Calculated properties

With r2SCAN meta-GGA, we obtain for a (0001)-oriented surface of Re-Os-Ir compound ReOs<sub>3</sub>Ir<sub>3</sub> (space group P6<sub>3</sub>/m, No. 176) an electron work function of 5.5 eV.

With r2SCANh, we obtain for the barium niobium oxide BaNb<sub>2</sub>O<sub>6</sub> (space group C2/m, No. 12) a ΔH<sub>f</sub> of -3.1 eV per atom.